DFT results

1. Sc2SiTe [R-3m, no. 166], biaxial ε∥ = +2%, (10-10) plane: DFT (r2SCAN) unit-cell edge length a 3.969 Å, c 20.54 Å, density ρ 4.294 g cm⁻³, average nearest-neighbour interatomic distance 2.792 Å, d_min(Te–first shell) 3.003 Å, longest Te–X distance (X = first-shell neighbor) 3.035 Å
2. Zr3Ti3Si2P [P-62m, no. 189]: DFT (PBEsol) minimum optical phonon frequency ω_min at the Γ point (imaginary modes negative) 166.5 cm^-1, phonon contribution to the basal-plane electrical resistivity at 300 K 73.85 μΩ-cm, phonon-limited electrical resistivity ρc at 300 K 16.33 μΩ-cm, λ 0.155, electron mean free path at 300 K 9.462 nm
3. Sc6TaSbO2 [Fm-3m, no. 225]: SevenNet-0 (machine-learned potential) Voigt–Reuss–Hill shear modulus 46.08 GPa, Hill-averaged Young's modulus 124.7 GPa, second-order elastic constant C11 214.2 GPa, second-order elastic constant C12 104.2 GPa, second-order elastic constant C44 40.92 GPa, ν (Hill average) 0.352
4. ordered Hf1.5Zr0.5N [Amm2, no. 38]: SevenNet-0 (machine-learned potential) minimum optical phonon frequency ω_min at the Γ point (imaginary modes negative) -26.90 cm^-1
5. InCuSnS3 [P21/m, no. 11]: HSEsol computed minimum direct band gap 1.526 eV
6. Hf2Mn [I4/mmm, no. 139]: DFT (PBEsol) bulk modulus K 137 GPa
7. ZnScSe2 [R-3m]: PET-OMat-S (machine-learned potential) V/N 21.0 Å³/atom
8. Nb2TaVC4 [R-3m, no. 166]: DFT (PBEsol) N(E) within ~0.2 eV of EF 0.408 states/eV per atom, Voigt–Reuss–Hill shear modulus 215.8 GPa, Hill-averaged Young's modulus 529.8 GPa, second-order elastic constant C11 599.9 GPa, second-order elastic constant C12 167.5 GPa, second-order elastic constant C13 206.9 GPa